{"compound": "Co2IO6", "space_group": "P2/m, monoclinic", "method": "r2SCAN+U", "ΔE_f [eV per atom]": -0.81}
{"compound": "Yb3SbIBr2", "space_group": "P4/mmm, tetragonal", "method": "r2SCAN+rVV10", "ΔE_f [eV per atom]": -1.72}
{"compound": "ZrMnCu4", "space_group": "F-43m", "method": "r²SCAN", "ΔE_f [eV per atom]": -0.13}
{"compound": "Sc6Sn2As", "space_group": "P-62m, hexagonal", "method": "r²SCAN", "ΔE_f [eV per atom]": -0.79}
{"compound": "Ra2UHfO6", "space_group": "Fm-3m, cubic", "method": "r2SCAN+U", "ΔE_f [eV per atom]": -3.52}
{"compound": "CaCuGa", "space_group": "Imm2, orthorhombic", "method": "r²SCAN", "ΔE_f [eV per atom]": -0.39}
{"compound": "Mo4Fe2N", "space_group": "Fd-3m", "method": "r²SCAN", "ΔE_f [eV per atom]": -0.07}
{"compound": "bonattite (CuSO4·3H2O)", "method": "r2SCAN+U+rVV10", "ΔE_f [eV per atom]": -1.20, "measured": "formation enthalpy -1684.3 kJ/mol for CuSO4(H2O)3, or -1.1638 eV/atom (bonattite, 298 K)"}
{"compound": "KCoScCl6", "space_group": "C2, monoclinic", "method": "r2SCAN+U+rVV10", "ΔE_f [eV per atom]": -1.94}
{"compound": "Pt3CuGa", "space_group": "C2/c, monoclinic", "method": "r²SCAN", "ΔE_f [eV per atom]": -0.39}
{"compound": "Mg5Ga4Bi", "space_group": "P4/mmm, tetragonal", "method": "r²SCAN", "ΔE_f [eV per atom]": -0.09}
{"compound": "LaY5Cu4", "space_group": "P4/mmm, tetragonal", "method": "r²SCAN", "ΔE_f [eV per atom]": -0.16}